Calculated properties

With PET-MAD-S 1.6 (machine-learned potential), we obtain for cubic HfAuGa (space group #216) a G_Hill of 32.93 GPa, a modulus of elasticity (Hill average) of 91.07 GPa, an elastic stiffness c11 of 153.7 GPa, an elastic stiffness c12 of 117.5 GPa, an elastic stiffness c44 of 49.10 GPa and a Γ-point frequency of the computational cell's topmost phonon branch of 173.1 1/cm. With r2SCAN+rVV10, we obtain for a sheet of BSe (bilayer, one layer rotated by 180°, Se directly above B) an ionization energy of 5.60 eV. With MACE-MPA-0 (machine-learned potential), we obtain for MgCoPtIn (space group P4/mmm) (1 + 1 superlattice) a cell volume per atom of 15.8 Å³/atom. With MACE-MPA-0 (machine-learned potential), we obtain for AgAl (space group P21/m) a ΔEf of -0.05 eV/atom.